Simulation summary

Rh₆Sn₃B₂Bi₂ (#189); Ziman's formula (on r2SCAN's electron-phonon coupling, with PBEsol's spin-orbit correction); rise of the phonon-limited resistivity with temperature at 300 K in r2SCAN, with any correction for spin-orbit coupling 0.363 % per K
Zr₂Y₃Sb₃ (#123), spin-orbit: if heavy; Ziman's formula (on r2SCAN's electron-phonon coupling, with PBEsol's spin-orbit correction); rise of the phonon-limited resistivity with temperature at 300 K in r2SCAN, with any correction for spin-orbit coupling 0.353 % per K
Hf5Ga2C3 (R-3m); Ziman's formula (on r2SCAN's electron-phonon coupling, with PBEsol's spin-orbit correction); rise of the phonon-limited resistivity with temperature at 300 K in r2SCAN, with any correction for spin-orbit coupling 0.373 % per K
Pb₅Tl₇ (#25); Ziman's formula (on r2SCAN's electron-phonon coupling, with PBEsol's spin-orbit correction); rise of the phonon-limited resistivity with temperature at 300 K in r2SCAN, with any correction for spin-orbit coupling 0.335 % per K
ReTa₂ (#139); Ziman's formula (on r2SCAN's electron-phonon coupling, with PBEsol's spin-orbit correction); rise of the phonon-limited resistivity with temperature at 300 K in r2SCAN, with any correction for spin-orbit coupling 0.364 % per K
SrLa2Te3 (P-3m1); Ziman's formula (on r2SCAN's electron-phonon coupling, with PBEsol's spin-orbit correction); rise of the phonon-limited resistivity with temperature at 300 K in r2SCAN, with any correction for spin-orbit coupling 0.342 % per K
MgNi2Sb (Fm-3m); Ziman's formula (on r2SCAN's electron-phonon coupling, with PBEsol's spin-orbit correction); rise of the phonon-limited resistivity with temperature at 300 K in r2SCAN, with any correction for spin-orbit coupling 0.345 % per K
La3HfPd12 (P4/mmm); Ziman's formula (on r2SCAN's electron-phonon coupling, with PBEsol's spin-orbit correction); rise of the phonon-limited resistivity with temperature at 300 K in r2SCAN, with any correction for spin-orbit coupling 0.348 % per K
Sc₄SbTe₃ (#139); Ziman's formula (on r2SCAN's electron-phonon coupling, with PBEsol's spin-orbit correction); rise of the phonon-limited resistivity with temperature at 300 K in r2SCAN, with any correction for spin-orbit coupling 0.353 % per K
Hf₃YN₄ (#65), spin-orbit: if heavy; Ziman's formula (on r2SCAN's electron-phonon coupling, with PBEsol's spin-orbit correction); rise of the phonon-limited resistivity with temperature at 300 K in r2SCAN, with any correction for spin-orbit coupling 0.421 % per K
WTa (#227); Ziman's formula (on r2SCAN's electron-phonon coupling, with PBEsol's spin-orbit correction); rise of the phonon-limited resistivity with temperature at 300 K in r2SCAN, with any correction for spin-orbit coupling 0.362 % per K
AuMoTi₂ (#123); Ziman's formula (on r2SCAN's electron-phonon coupling, with PBEsol's spin-orbit correction); rise of the phonon-limited resistivity with temperature at 300 K in r2SCAN, with any correction for spin-orbit coupling 0.363 % per K